Calculated properties

We ran r²SCAN on Li2LaAg2 (I4/mmm) and found that its atomic volume is 22 Å^3/atom. When Re3B (Cmcm) is calculated with r²SCAN, the E_f is -0.2 eV per atom. When Na3ZnH5 (I4/mcm, #140) is calculated with r²SCAN, the crystal density is 2.10 g/cm^3, the ΔE vs. competing phases is 8 meV atom⁻¹ and the cohesion energy is 2.06 eV per atom. We ran r²SCAN on La2Al3GeH2 (P1, #1) and found that its atomic volume is 18 Å^3/atom. We ran r2SCAN+rVV10 on CsAuAs2 (C2/m) and found that its net spin moment is 0.0 μB/atom. We ran GGA-PBE on La3Pd4Zn4 (Immm) and found that its E_f is -0.7 eV per atom. When Cr(OH)Br2·H2O (Cm) is calculated with r2SCAN+U+rVV10, the net spin moment is 0.4 μB/atom. When ZnCP2 (I-42d, #122) is calculated with r2SCAN+rVV10, the atomic volume is 14 Å^3/atom. When Li3Mn2SnAs (Imma, #74) is calculated with r²SCAN, the atomic volume is 18 Å^3/atom. When Ca8Se7 (Fm-3m, #225) is calculated with r²SCAN, the crystal density is 3.51 g/cm^3, the ΔE vs. competing phases is 35 meV atom⁻¹ and the cohesion energy is 4.43 eV per atom. We ran r2SCAN+U on Cs3FeO3 (C2/m, #12) and found that its crystal density is 5.08 g/cm^3. When NaCrO(SO4) (C2/c, #15) is calculated with r2SCAN+U, the E_f is -1.9 eV per atom. We ran r²SCAN on Li3GdSb2 (P-3m1, #164) and found that its atomic volume is 22 Å^3/atom. When TaMnCo2As2 (Pmn21, #31) is calculated with GGA-PBE, the largest site-resolved magnetic moment is 3.21 μ_B, the μ0M is 0.55 T, the magnitude of the spin polarisation of the Fermi-level density of states is 47 % and the energy gain of the FM state over the most stable alternative spin configuration is 118.1 meV per magnetic atom. When K3AgSnS4 (P2/c, #13) is calculated with r²SCAN, the net spin moment is 0.0 μB/atom. When K2RuO4 (P-3m1, #164) is calculated with r²SCAN, the largest site-resolved magnetic moment is 0.79 μ_B, the μ0M is 0.00 T and the energy gain of the FM state over the most stable alternative spin configuration is -2 meV per magnetic atom.